DFT results

At the ωB97M-V/SMD//B3LYP-D4 with no outer waters level, the aqueous equilibrium [Hf(OH)4(H2O)2] + C4H6O5 ⇌ [Hf(C4H3O5)(OH)(H2O)3] + 2 H2O (ligand, in any protonation state: L-malate) (remark: not checked against measurements, and ωB97M-V/SMD's mean absolute error on binding constants is 9.3 log units) shows a logarithmic equilibrium constant log K at 25 °C of 9.5 and a standard Gibbs free energy of reaction at 25 °C of -54.3 kJ/mol.
According to HSE06 on r²SCAN+rVV10 geometries, GaN with dual cation substitution by Ca (8.33%) and Sn (8.33%) in the layered-hexagonal (h-BN-type) phase, layers held planar (zero stress, one Ga40Ca4Sn4N48 special quasirandom structure (SQS)) (remark: not checked against measurements) has a total energy difference with respect to the wurtzite phase of 396.5 meV per formula unit.
According to ωB97X-D3(BJ), the Zn(C2H5)(NH2) + NH3 → Zn(NH2)2 + C2H6 protolysis transition state in the gas phase (singlet pathway) has a magnitude of ν_imag of 1612 cm⁻¹, a d(Zn–H) of the additional bond between the reactants of 1.84 angstrom, a bond order (Mayer) of the additional Zn···H bonding interaction between the reactants of 0.14 and a total Hirshfeld charge of the reactant 1 fragment of 0.05 e.
According to PBEsol ΔSCF on r²SCAN+rVV10 geometries, a surface O atom (bonded to 2 H and Al; accepting an H bond from O, donating an H bond to O; 0.2 Å above the adsorbate-free surface's top heavy atom) beside reacted HBr (split into Br (on Al) and H (on O)) on hydroxylated α-Al2O3(1-102), with 4.1 terminal OH and 4.1 bridging OH per nm² (coverage 0.82 per nm²) (remark: its lab check passed, but had no case like this; other products may be lower) has an E_B(O 1s) (adsorbate-free surface E_vac = 0, calibrated to one experimental line) of 538.81 eV and an O 1s binding energy shift relative to the substrate peak of 2.95 eV.
At the r2SCAN level, a Zn atom (bonded to 4 O; 3.50 Å from the defect) at interstitial H (charge -1; as H on metal; nearest metals Ga at 1.7 Å, In at 2.1 Å, Zn at 3.5 Å, Ga at 3.6 Å and Ga at 3.8 Å) in amorphous In-Ga-Zn oxide (In:Ga:Zn = 1:2:1) (remark: such values missed their lab check; a learned potential made the glass; usually not the lowest form at this charge; includes a lasting rearrangement of the glass) shows a ⁶⁷Zn quadrupole coupling C_Q (eQV_zz/h) of 23.1 MHz and an asymmetry parameter η of the electric field gradient tensor of 0.40.
At the HSE06 level, the complex formed by substitutional boron and substitutional germanium in carbon (Fd-3m, no. 227) (lowest-energy configuration for each charge state) shows a trap level E_t − E_v (+1/0) of 0.48 eV, a ∂(ε(+1/0) − E_VBM)/∂P of 2 meV/GPa and a pressure coefficient of E_C − ε(+1/0) of 3 meV/GPa.
According to r²SCAN+rVV10, the removal of one surface atom as SiF4(g) on Si(111), with one F on each top Si atom, after adsorbing 6.9 F per nm² (1.15 nm² cell) (remark: not checked against measurements; a rebuilt layer, which a real surface needn't reach; an upper bound) has an energy of removal at the most favourable site found, using surface ligands where any are needed of 1.06 eV.
According to PBEsol ΔSCF on r²SCAN+rVV10 geometries, an O atom (in C3NiO3; bonded to C; one of 3 alike) of the adsorbed product of the step Ni(CO)4 → Ni(CO)3* + CO on (101) surface of α-cristobalite SiO2 with a single-silanol density of 4.9 nm⁻² (θ = 0.61 nm⁻²) (remark: not checked against measurements; the product may have lower forms) has an O 1s XPS chemical shift referenced to the O atom bonded to C in the free Ni(CO)4 molecule of -1.09 eV.
At the PBEsol on HSE06 geometries level, sulfur incorporated on the oxygen sublattice in baddeleyite (zirconia) (charge +1, spin 1/2, on the O site with 3 Zr at a mean 2.09 Å, about C1 symmetry, nucleus: O with 4 Zr at 2.14 to 2.33 Å, 2.95 Å from the atom with the most spin) (remark: this charge is never the stable one) shows an isotropic ¹⁷O HFCC of -5.62 MHz, an anisotropic ¹⁷O hyperfine coupling constant b (A∥ = a + 2b) of -2.50 MHz, an oxygen-17 quadrupole coupling constant (QCC) of -0.75 MHz and a N↑ − N↓ in the atom's Voronoi cell of 0.016 electrons.
At the HSE06 on r²SCAN geometries level, Ca-doped InP (F-43m, 6.25% of In sites substituted, 1.2×10²¹ cm⁻³) (neutral dopants in a periodic supercell, lattice constants fixed at the undoped r2SCAN+rVV10 values, without SOC) (remark: this method missed its lab check) shows a doping-induced increase in optical bandgap of 0.633 eV, a hole optical effective mass of 0.679 m₀ and a plasma energy E_p without background dielectric screening of 1.58 eV.
At the r²SCAN-D4//ωB97X-D3(BJ) level, the gas-phase ligand exchange IrF6 + Ga(CH3)3 → Ir(CH3)F5 + Ga(CH3)2F (remark: not checked against measurements; strong spin-orbit coupling is left out) shows a 298 K reaction enthalpy of -117.4 kJ/mol.
According to PBEsol on HSE06 geometries, the complex formed by titanium incorporated on the hafnium sublattice and an oxygen vacancy in hafnon (hafnium silicate) (charge -2, spin 1, about Cs symmetry, nucleus: Hf with 7 O at 2.07 to 2.27 Å, 3.28 Å from the atom with the most spin) (remark: hardly checked against measurements for such a metal; the isotropic part lacks core polarization) has an isotropic hyperfine coupling constant of ¹⁷⁷Hf of 11.9 MHz and a ¹⁷⁷Hf anisotropic hyperfine parameter b (A∥ = a + 2b) of 2.05 MHz.